When W₃Zr₃N₄ (C2, No. 5) is calculated with DFT-r2SCAN, the volume is 12.7 Å³ per atom.